compound	space group	functional	result
Hf2 Mo1 Ru1	P4/mmm, #123	r2SCAN	formation energy -0.39 eV/atom
CsAuH4	C2/c	r2SCAN shifted to the HSE06 gap	onset of direct absorption at 1 per μm 5.05 eV; calculated onset above band gap 0.28 eV; onset of direct absorption at 10 per μm 5.18 eV; direct absorption at 589 nm 0.00 per μm; efficiency of an ideal solar cell 0.5 μm thick by direct absorption 0.0 %
Ag5ZnAl6	C2/m	r2SCAN	wavelength (dip in reflectance) 490 nm; reflectance (dip in reflectance) 70 %
Cu1 Ga2 Li1 Te4	I$\bar{4}$, #82	r2SCAN+rVV10	electron density of states mass 0.44 m_e; effective density of conduction states at 300 K 7.4e+18 per cm³; distance to the next conduction band 0.35 eV; hole mass 0.57 m_e; hole density of states mass 0.70 m_e; effective density of valence states at 300 K 1.5e+19 per cm³
Cu1 Ir1 La2	P2$_{1}$/m, #11	r2SCAN	mean interband ε2 from 800 to 2500 nm 27
Br6 Cs1 In1 Np1	P312, #149	r2SCAN+rVV10	volume 42.5 Å³/atom
Al1 Dy1 Pt1	Pnma, #62	r2SCAN	mean Bader charge (Dy) 1.59 e; mean Bader charge (Pt) -3.10 e; mean Bader charge (Al) 1.51 e
Ru1 Zr3	P4/mmm, #123	r2SCAN	unscreened plasma energy of free electrons 4.75 eV; least unscreened plasma energy over polarisations 3.93 eV; lowest plasmon 10.20 eV; sunlight absorbed by an opaque piece 40 %; daylight through a 10 nm film 19 %; width of hyperbolic range 0.00 eV
Cs3 Ho2 S6 Y1	C2/m, #12	r2SCAN+rVV10	hole mass (along b) 0.71 m_e; hole mass (along a) 0.71 m_e; hole mass (normal to the ab plane) 4.8 m_e
InTiMoO6	P42nm	r2SCAN+U	mean spins with what they induce (Mo) 1 μB
La1 Sc2 Y6	P$\bar{6}$2m, #189	r2SCAN	states at the Fermi level per eV per atom of its element (La 5d) 1.02; states at the Fermi level per eV per atom of its element (La 4f) 0.11; states at the Fermi level per eV per atom of its element (Y 4d) 1.03; states at the Fermi level per eV per atom of its element (Sc 3d) 1.31
Mo4 Rh1 V5	P4/mmm, #123	r2SCAN	reflectance (450 nm) 57 %; reflectance (550 nm) 59 %; reflectance (633 nm) 63 %; reflectance (650 nm) 64 %